Within r2SCAN+rVV10, K₂PdBi₂ [Cmcm] is found to have a mean net atomic charge of K from Bader analysis of 0.75 e, a mean net atomic charge of Pd from Bader analysis of -0.53 e and a mean net atomic charge of Bi from Bader analysis of -0.49 e.
Ta₃WS₈ [Imm2] was studied in r2SCAN+rVV10, where its mean net atomic charge of Ta from Bader analysis equals 1.86 e, its mean net atomic charge of W from Bader analysis equals 1.46 e and its mean net atomic charge of S from Bader analysis equals -0.88 e.
Within r²SCAN, Ca₃WN₃ [P6₃/m] is found to have a mean net atomic charge of Ca from Bader analysis of 1.42 e, a mean net atomic charge of W from Bader analysis of 1.19 e and a mean net atomic charge of N from Bader analysis of -1.78 e.
NaTaS₆ [Cc] was studied in r²SCAN, where its mean net atomic charge of Na from Bader analysis equals 0.88 e, its mean net atomic charge of Ta from Bader analysis equals 2.08 e and its mean net atomic charge of S from Bader analysis equals -0.49 e.
Within r²SCAN, Sc4Ru2CuGa [R-3m] is found to have a mean net atomic charge of Sc from Bader analysis of 1.50 e, a mean net atomic charge of Ru from Bader analysis of -1.90 e, a mean net atomic charge of Cu from Bader analysis of -1.08 e and a mean net atomic charge of Ga from Bader analysis of -1.10 e.
Within r2SCAN+rVV10, Hf₃Te₄ [P6₃/m] is found to have a mean net atomic charge of Hf from Bader analysis of 1.49 e and a mean net atomic charge of Te from Bader analysis of -1.12 e.
SrCa3Se4 [Cmmm] was studied in r2SCAN+rVV10, where its mean net atomic charge of Sr from Bader analysis equals 1.48 e, its mean net atomic charge of Ca from Bader analysis equals 1.51 e and its mean net atomic charge of Se from Bader analysis equals -1.50 e.
Within r2SCAN+rVV10, Li₂CaZrCl₈ [P1̄] is found to have a mean net atomic charge of Li from Bader analysis of 0.90 e, a mean net atomic charge of Ca from Bader analysis of 1.61 e, a mean net atomic charge of Zr from Bader analysis of 2.46 e and a mean net atomic charge of Cl from Bader analysis of -0.73 e.